Task: estimate the r²SCAN result for monoclinic lanthanum palladium nitride (La6Pd2N) (P2_1/c).
Answer: dNN(La–N) 2.54 Å and dNN(La–Pd) 2.94 Å

Task: estimate the r²SCAN result for orthorhombic hafnium nickel germanide (HfNiGe) (Pnma).
Answer: electric field gradient (EFG) Vzz at hafnium nuclei -9.39 ×10²¹ V/m², EFG asymmetry parameter η at the Hf site 0.29, size of the Hf NMR quadrupolar coupling CQ 765 MHz, highest pure quadrupole resonance frequency of hafnium 163 MHz, electric field gradient (EFG) Vzz at nickel nuclei 2.00 ×10²¹ V/m² and EFG asymmetry parameter η at the Ni site 0.93